Simulation summary

[r²SCAN with HSE06 band edges] orthorhombic calcium stannate, oxygen self-interstitial, at the chemical potential limit most favorable to the defect: formation energy in the +2 charge state with the Fermi level at the valence band maximum = 1.08 eV
[r²SCAN+rVV10] monoclinic Cs3BP2 (No. 15), T/K = 300: percentage contribution of four-phonon processes to the scattering of heat-carrying phonons = 15, percentage of lattice thermal conductivity from wave-like tunnelling = 17
[r2SCAN meta-GGA] trigonal TiCrGeC (No. 164): antiferromagnetic ordering temperature = 683 K, asymptotic Curie temperature = 273 K, maximum spin-wave velocity = 38 km/s
[r2SCAN meta-GGA] La8RuIr2Pd (P2/m): magnitude of the Ir quadrupole coupling constant = 297 MHz, highest NQR transition frequency for Ir = 169 MHz
[r²SCAN with spin–orbit coupling] MnFeOTe (P21/m): magnetic anisotropy constant K = 1.22 MJ/m³, E_MCA = 0.29 meV per magnetic atom
[r²SCAN+rVV10 with HSE06 band edges] Ba3Sr3Sb2N2 (P63/mmc), La on Ba's site, in the growth that favours it most (remark: further charges may be stable): defect formation energy E^f for a mid-gap Fermi level = -0.16 eV
[r2SCAN meta-GGA] tetragonal Sc2CoPdC (No. 123): antiferromagnetic ordering temperature = 123 K, molecular-field ordering temperature = 447 K, asymptotic Curie temperature = -124 K, width of the magnon spectrum = 374 meV, maximum spin-wave velocity = 150 km/s
[r2SCAN meta-GGA] tetragonal Mn2CoNi2PtAl2 (No. 115): C66 = 65.5 GPa
[r²SCAN+rVV10] C16H14AuI3N2S4 (P21/m): magnitude of the Au quadrupole coupling constant = 642 MHz, highest NQR transition frequency for Au = 332 MHz
[r²SCAN with spin–orbit coupling] tetragonal MnFe2Zn (No. 123): mL(Mn) with spins along the c direction = 0.000 Bohr magnetons, mL(Fe) with spins along the c direction = 0.047 Bohr magnetons, mL(Zn) with spins along the c direction = -0.002 Bohr magnetons, orbital moment μL of Mn for spins parallel to the a axis = 0.005 Bohr magnetons, orbital moment μL of Fe for spins parallel to the a axis = 0.054 Bohr magnetons, orbital moment μL of Zn for spins parallel to the a axis = -0.003 Bohr magnetons
[r²SCAN with spin–orbit coupling] orthorhombic Tl2MnCrS4 (No. 70): Mn orbital moment for magnetization along the b axis = 0.008 Bohr magnetons, Cr orbital moment for magnetization along the b axis = -0.011 Bohr magnetons, mL(Mn) with spins along the c direction = 0.010 Bohr magnetons
[HSE06 with spin–orbit coupling] monoclinic IrSi3P3 (No. 4): intrinsic Seebeck coefficient along the direction of highest electrical conductivity at 900 K = -378 μV K⁻¹, Seebeck coefficient S of the undoped material at 900 K along the axis of second-highest conductivity = -281 μV K⁻¹, Seebeck coefficient α without doping (third most conductive axis, T = 900 K) = -285 μV K⁻¹
[r²SCAN with spin–orbit coupling] tetragonal Fe2CoB2 (No. 127): magnetic anisotropy constant K = 0.59 MJ/m³, E_MCA = 0.053 meV per magnetic atom, μ₀H_a = 0.88 T, magnetic hardness parameter = 0.51, theoretical maximum energy product = 557 kJ/m³
[r²SCAN+rVV10] trigonal Na2IrBr6 (No. 162): Ir-site μ_spin magnitude (incl. SOC) = 0.06 Bohr magnetons, total spin magnetic moment with spin-orbit coupling = 0.10 μB per formula unit
[r²SCAN with HSE06 band edges] MgSnN2 (I-42d), interstitial N: (+2/+1) double donor level above the valence band = 0.65 eV
[r2SCAN meta-GGA] monoclinic SnV4O12 (No. 5), T/K = 300: percentage contribution of four-phonon processes to the scattering of heat-carrying phonons = 13, percentage of lattice thermal conductivity from wave-like tunnelling = 20
[r²SCAN with HSE06's shift] amorphous Sb33Ge27Te40 (remark: a learned potential made the glass; this method failed a lab check: Tauc gap, between like materials): computed optical band gap (Tauc) = 0.437 eV
[r²SCAN+rVV10] tetragonal BaAu2SnSb (No. 119): Au-site Vzz = -12.8 ×10²¹ V/m², EFG asymmetry parameter η at the Au site = 0.26
[r2SCAN meta-GGA] PtCu2Au (P4/mmm), 197Au Mössbauer spectrum: Au quadrupole splitting = 0.77 mm/s, Au-site Vzz = 7.29 ×10²¹ V/m², EFG asymmetry parameter η at the Au site = 0.00
[r²SCAN with spin–orbit coupling] monoclinic K2Ag4S3 (No. 12), electron carriers (remark: The undoped crystal's own electrons and holes change the coefficient by 10 μV/K or more up to 10¹⁸ per cm³ at 600 K and up to 10¹⁹ at 900 K, and the second set's often at heavier doping and lower temperature too. Those values hang on the gap, and on giving electrons and holes the same relaxation time. r2SCAN usually makes a gap too narrow. HSE06 gives these bands a gap of 0.88 eV): thermoelectric power at 600 K and a carrier density of 1e+21 cm⁻³ = -18 μV K⁻¹
[r²SCAN+rVV10 with HSE06 band edges] orthorhombic Hg2GeO4 (No. 70), vanadium on the germanium site, in equilibrium with the host's decomposition products: formation energy in the 0 charge state with the Fermi level at the valence band maximum = 0.38 eV
[r²SCAN+rVV10] TiN(001) on Ta2B(101) (CuAl2 structure): separation work = 3.47 J/m², W_adh (upper limit 2 × metal surface energy) = 3.04 J/m², wetting angle = 0 degrees
[r²SCAN+rVV10] bismuth(0001)/zirconium monosilicide (111) stack: W_adh (upper limit 2 × metal surface energy) = 0.52 J/m²
[r²SCAN with spin–orbit coupling] cubic AgGaCr4S8 (No. 216): E_MCA = -0.019 meV per magnetic atom
[HSE06 hybrid DFT] amorphous Zr2Al2O7, cobalt at an interstitial site (remark: this method failed its lab check; a learned potential made the glass; the carrier often lies away from the defect): site-to-site standard deviation of the ε(+4/+3) transition level relative to the valence band maximum = 0.39 eV, site-to-site standard deviation of the ε(+4/+2) transition level relative to the valence band maximum = 0.15 eV
[r²SCAN with HSE06 band edges] tetragonal garnet calcium metagermanate, germanium self-interstitial, at the chemical potential limit most favorable to the defect: defect formation energy E^f for a mid-gap Fermi level = 2.78 eV
[r²SCAN with HSE06 band edges] Hf3SiO8 (I-42m), Mn on Hf's site, site 4d at 0 0.5 0.25, in the growth that favours it most: defect formation energy E^f for a mid-gap Fermi level = 0.19 eV
[r²SCAN+U] MnTi(SO4)3 (R3c), at 300 K: percentage contribution of four-phonon processes to the scattering of heat-carrying phonons = 10, percentage of lattice thermal conductivity from wave-like tunnelling = 27
[r2SCAN meta-GGA] CeGa6 (P4/nbm): ⟨V_Bader⟩(Ce) = 22.2 Å3, ⟨V_Bader⟩(Ga) = 19.5 Å3
[r²SCAN with spin–orbit coupling] tetragonal CrNi3Pd12 (No. 123): magnetic anisotropy constant K = -0.23 MJ/m³, E_MCA = -0.081 meV per magnetic atom
[r²SCAN with HSE06 band edges] Ba5Pt2O9 (P321), La on Ba's site, site 2d at 1/3 2/3 0.25, in the growth that favours it most (remark: further charges may be stable): defect formation energy E^f for a mid-gap Fermi level = 0.51 eV
[r²SCAN+rVV10 with HSE06 band edges] As2TeSe2 (C2/m), Mn on As's site, site 4i at 0.3 0 0.86 (remark: further charges may be stable): (+1/0) donor level above the valence band = 0.23 eV, (+1/0) donor level below the conduction band = 0.77 eV, (0/−1) acceptor level above the valence band = 0.36 eV, (0/−1) acceptor level below the conduction band = 0.63 eV